Computed values

Calculations on migration of the Fe_In–v_In pair in zinc-blende InP (F-43m) (path: the lowest for long-range travel, charge -3) with r2SCAN meta-GGA (remark: a rival form or path lies close; this method missed its lab check) yield a migration volume (positive if pressure raises the barrier) of 0.2 Å³, a slope of the migration barrier with tensile biaxial strain in the (001) plane (minimum over orientations) of -49 meV/%, a slope of the migration barrier with tensile biaxial strain in the (001) plane (maximum over orientations) of 78 meV/%, a slope of the migration barrier with tensile strain under uniaxial stress along [110] (minimum over orientations) of -32 meV/% and a slope of the migration barrier with tensile strain under uniaxial stress along [110] (maximum over orientations) of 49 meV/%.
Calculations on interstitial Pd (Pd_i) diffusion in cubic GaAs (path: the lowest for long-range travel, charge 0) with HSE06 hybrid DFT (remark: a rival form or path lies close; an unconfirmed saddle; the same calculation in r2SCAN missed its lab check) yield a migration volume (positive if pressure raises the barrier) of -4.8 Å³, a slope of the migration barrier with tensile biaxial strain in the (001) plane (minimum over orientations) of 24 meV/%, a slope of the migration barrier with tensile biaxial strain in the (001) plane (maximum over orientations) of 26 meV/%, a slope of the migration barrier with tensile strain under uniaxial stress along [110] (minimum over orientations) of 3 meV/% and a slope of the migration barrier with tensile strain under uniaxial stress along [110] (maximum over orientations) of 22 meV/%.
Calculations on Ag migration by the interstitial mechanism in cubic Sc2O3 (Ia-3) (path: the lowest for long-range travel, charge +1) with HSE06 hybrid DFT (remark: a rival form or path lies close; not checked against measurements) yield a migration volume (positive if pressure raises the barrier) of 3.8 Å³, a slope of the migration barrier with tensile biaxial strain in the (001) plane (minimum over orientations) of -64 meV/%, a slope of the migration barrier with tensile biaxial strain in the (001) plane (maximum over orientations) of -23 meV/%, a slope of the migration barrier with tensile strain under uniaxial stress along [110] (minimum over orientations) of -73 meV/% and a slope of the migration barrier with tensile strain under uniaxial stress along [110] (maximum over orientations) of 55 meV/%.
With RPBE, we obtain for migration of the Ni_Ta–v_Ta pair in rock-salt TaC (Fm-3m) (path: the lowest for long-range travel) (remark: a rival form or path lies close; not checked against measurements) a migration volume (positive if pressure raises the barrier) of 6.8 Å³, a slope of the migration barrier with tensile biaxial strain in the (001) plane (minimum over orientations) of -294 meV/%, a slope of the migration barrier with tensile biaxial strain in the (001) plane (maximum over orientations) of -154 meV/%, a slope of the migration barrier with tensile strain under uniaxial stress along [100] (minimum over orientations) of -145 meV/% and a slope of the migration barrier with tensile strain under uniaxial stress along [100] (maximum over orientations) of -26 meV/%.
Calculations on interstitial F (F_i) diffusion in alpha-quartz GeO2 (path: the lowest for long-range travel along one line, charge +1) with HSE06 hybrid DFT (remark: a rival form or path lies close; not checked against measurements) yield a migration volume (positive if pressure raises the barrier) of 1.7 Å³, a slope of the migration barrier with tensile biaxial strain in the (001) plane of 1 meV/%, a slope of the migration barrier with tensile strain under uniaxial stress along [100] (minimum over orientations) of -13 meV/% and a slope of the migration barrier with tensile strain under uniaxial stress along [100] (maximum over orientations) of 27 meV/%.
With HSE06 hybrid DFT, we obtain for interstitial S (S_i) diffusion in rhombohedral LaAlO3 (path: the lowest for long-range travel along one line, charge +2) (remark: rough, as the host's stress is far from linear; a rival form or path lies close; an unconfirmed saddle; not checked against measurements) a migration volume (positive if pressure raises the barrier) of 4.0 Å³, a slope of the migration barrier with tensile biaxial strain in the (001) plane of -144 meV/%, a slope of the migration barrier with tensile strain under uniaxial stress along [100] (minimum over orientations) of -101 meV/% and a slope of the migration barrier with tensile strain under uniaxial stress along [100] (maximum over orientations) of 13 meV/%.
Calculations on migration of the Cd_Zn–v_Zn pair in zinc-blende ZnS (F-43m) (path: the lowest for long-range travel, charge -2) with r2SCAN meta-GGA (remark: a rival form or path lies close; not checked against measurements) yield a migration volume (positive if pressure raises the barrier) of -2.7 Å³, a slope of the migration barrier with tensile biaxial strain in the (001) plane (minimum over orientations) of -29 meV/%, a slope of the migration barrier with tensile biaxial strain in the (001) plane (maximum over orientations) of 91 meV/%, a slope of the migration barrier with tensile strain under uniaxial stress along [110] (minimum over orientations) of -16 meV/% and a slope of the migration barrier with tensile strain under uniaxial stress along [110] (maximum over orientations) of 67 meV/%.
Calculations on migration of the W_Ta–v_Ta pair in θ-TaN (path: the lowest for long-range travel along one line) with RPBE (remark: a rival form or path lies close; not checked against measurements) yield a migration volume (positive if pressure raises the barrier) of 3.6 Å³, a slope of the migration barrier with tensile biaxial strain in the (001) plane of -98 meV/%, a slope of the migration barrier with tensile strain under uniaxial stress along [100] (minimum over orientations) of -90 meV/% and a slope of the migration barrier with tensile strain under uniaxial stress along [100] (maximum over orientations) of 66 meV/%.
With DFT (PBEsol), we obtain for interstitial Pt (Pt_i) diffusion in wurtzite ZnO (P63mc) (path: the lowest for long-range travel within one plane, charge 0) (remark: a rival form or path lies close; not checked against measurements) a migration volume (positive if pressure raises the barrier) of 0.0 Å³, a slope of the migration barrier with tensile biaxial strain in the (001) plane of -53 meV/%, a slope of the migration barrier with tensile strain under uniaxial stress along [100] (minimum over orientations) of -37 meV/% and a slope of the migration barrier with tensile strain under uniaxial stress along [100] (maximum over orientations) of 1 meV/%.
Calculations on migration of the Ti_Ca–v_Ca pair in alpha-CaF2 (path: the lowest for long-range travel, charge 0) with DFT (PBEsol) (remark: a rival form or path lies close; not checked against measurements) yield a migration volume (positive if pressure raises the barrier) of 7.9 Å³, a slope of the migration barrier with tensile biaxial strain in the (001) plane (minimum over orientations) of -100 meV/%, a slope of the migration barrier with tensile biaxial strain in the (001) plane (maximum over orientations) of 4 meV/%, a slope of the migration barrier with tensile strain under uniaxial stress along [110] (minimum over orientations) of -77 meV/% and a slope of the migration barrier with tensile strain under uniaxial stress along [110] (maximum over orientations) of 80 meV/%.
Calculations on Ti migration by the vacancy mechanism in Nb (Im-3m) (path: the lowest for long-range travel, on Nb's site, paired with a vacancy of Nb) with r2SCAN meta-GGA (remark: a rival form or path lies close; an unconfirmed saddle; the same calculation in PBEsol missed its lab check) yield a migration volume (positive if pressure raises the barrier) of -0.6 Å³, a slope of the migration barrier with tensile biaxial strain in the (110) plane (minimum over orientations) of -74 meV/%, a slope of the migration barrier with tensile biaxial strain in the (110) plane (maximum over orientations) of 73 meV/%, a slope of the migration barrier with tensile strain under uniaxial stress along [100] (minimum over orientations) of -2 meV/% and a slope of the migration barrier with tensile strain under uniaxial stress along [100] (maximum over orientations) of 4 meV/%.
With r2SCAN meta-GGA, we obtain for interstitial In (In_i) diffusion in wurtzite BeO (P63mc) (path: the lowest for long-range travel, charge +1) (remark: a rival form or path lies close; not checked against measurements) a migration volume (positive if pressure raises the barrier) of 4.1 Å³, a slope of the migration barrier with tensile biaxial strain in the (001) plane of -1 meV/%, a slope of the migration barrier with tensile strain under uniaxial stress along [100] (minimum over orientations) of -14 meV/% and a slope of the migration barrier with tensile strain under uniaxial stress along [100] (maximum over orientations) of 20 meV/%.
Calculations on migration of the Se_P–v_P pair in zinc-blende GaP (F-43m) (path: the lowest for long-range travel, charge -2) with r2SCAN meta-GGA (remark: a rival form or path lies close; not checked against measurements) yield a migration volume (positive if pressure raises the barrier) of -2.6 Å³, a slope of the migration barrier with tensile biaxial strain in the (001) plane (minimum over orientations) of -9 meV/%, a slope of the migration barrier with tensile biaxial strain in the (001) plane (maximum over orientations) of 45 meV/%, a slope of the migration barrier with tensile strain under uniaxial stress along [110] (minimum over orientations) of -99 meV/% and a slope of the migration barrier with tensile strain under uniaxial stress along [110] (maximum over orientations) of 132 meV/%.